DFT results

1. methylated a-SiO2 slab modeling SiOCH, bearing 2.8 Si-CH3 groups and 1.4 OH groups per nm², reaction O-[C3H9Si]* + Ta(NMe2)5 → O-Ta(NMe2)4* + [C3H9Si]NMe2 (Ta(NMe2)5 = pentakis(dimethylamido)tantalum) at a full inhibitor layer of (dimethylamino)trimethylsilane (bound by SiMe3(NMe2) + H* → SiC3H9* + C2H7N; 0.7 per nm²), 1.45 nm² supercell, gas pressure 10 Pa: transition-state theory on r2SCAN+rVV10 (remark: not checked against measurements; a higher saddle may lie on the way; from a constrained structure, not a true saddle; one patch of a glass that a learned potential made; the separated products may be too high; the slab may have a lower form; with estimated vibrations) log10 of the net rate per site in s⁻¹ at 150 °C, ignoring competing reactions -24.8, log10 of the net rate per site in s⁻¹ at 250 °C, ignoring competing reactions -20.5, log10 of the net rate per site in s⁻¹ at 350 °C, ignoring competing reactions -17.5